Computed values

1. Sc2ZnAl3 [No. 166], (0001) plane strained biaxially by -0.75%: r2SCAN-L atomic volume 17 Å³/atom